First-principles data

GAM gives NbIr3 (P63/mmc) an E_f of -0.6 eV per atom.

HSE06 gives hexagonal Ca3Mg (P63/mmc) a density of states N(E) averaged over approximately E_F ± 0.4 eV of 0.842 states/eV per atom.

SevenNet-0 (machine-learned potential) predicts that Zr2CrFe3 (R-3m) (remark: not the ground state) has an average volume per atom of 15 A^3/atom.

AM05 gives V2Ru2Co3Pt (Fmmm) (remark: doubtful: it includes the strain energy of another functional's geometry) an alloy formation enthalpy from the P4/mmm parent compounds VRuPt2 and VRuCo2 of 8.777 meV atom⁻¹.

r2SCAN predicts that CsKNaLiTe2 (Pmm2) has a static dielectric constant of 10.

AM05 gives rhombohedral BaTiO3 ((10-10) plane strained biaxially by +1%) a computed E_g (direct) of 2.755 eV. Measurements on unstrained BaTiO3 (tetragonal, P4mm) find a smallest direct gap of 3.05 eV (single crystal, 298 K, from k^2 extrapolation, optical absorption edge).

PBEsol gives orthorhombic Li4AuNI2 (Immm) a lowest q = 0 optical phonon frequency ν_opt (minus sign if imaginary) of -136.0 1/cm.

HSE06 predicts that tetragonal ordered Ba0.5Sr1.5Zn (P4mm) has an average volume per atom of 40 A^3/atom.

AM05 gives orthorhombic Zr3NiO (Cmcm) a density of states N(E) averaged over approximately E_F ± 0.4 eV of 0.712 states/eV per atom.

HSE06 gives tetragonal YScCu (I4mm) a C13 of 40.68 GPa, a C33 of 111.3 GPa, a C44 of 36.43 GPa, a Voigt-Reuss-Hill Poisson ratio ν_VRH of 0.256, a longitudinal wave velocity of the polycrystalline aggregate of 4.824 km s⁻¹ and a v_t (polycrystal) of 2.763 km s⁻¹.

PET-OMat-S (machine-learned potential) gives cubic TaNiGa (F-43m) a longitudinal wave velocity of the polycrystalline aggregate of 5.028 km s⁻¹, a v_t (polycrystal) of 2.792 km s⁻¹ and an elastic-constant Debye temperature T_D of 369.1 K.

r2SCAN+SOC predicts that orthorhombic Sc4Nb3Se (Cmmm) has an average volume per atom of 21 A^3/atom.